{"compound": "Y4Au3Cd", "space_group": "#123", "method": "PET-MAD-S 1.6 (machine-learned potential)", "mean atomic volume [Å³/atom]": 23.9}